| compound | space group | case | theory | calculated maximum bandgap in the neighbourhood of the Fermi energy [eV] | calculated gap between the highest occupied and lowest unoccupied levels [eV] |
|---|---|---|---|---|---|
| Zn7S2Te5 | R3m | neutral vacancy on the sulfur sublattice (site 1 of 2), 42-atom cell | hybrid DFT (HSE06) | 1.733 | 1.733 |
| InAl3As3Sb | C2 | - | DD-RSH-CAM | 1.341 | 1.341 |